Computed values

Formula & Case & Method & Remark & Si 2p3/2 XPS peak position on a binding-energy scale zeroed at the adsorbate-free surface's vacuum level and calibrated with one measured line [eV] & Si 2p3/2 relative binding energy (substrate line set to zero) [eV] \\
\hline
Si(100)-p(2×2) (clean, buckled dimers) & surface Si atom (bonded to 3 Si, and to Cl of the adsorbate; 0.3 Å below the adsorbate-free surface's top heavy atom; one of 2 alike) beside reacted SOCl2 (split into OS (on Si) and 2 × Cl (on Si)), coverage 0.85 per nm² & HSE06 ΔSCF on r2SCAN+rVV10 geometries & its lab check passed, but had no case like this; other products may be lower & 105.08 & 0.79 \\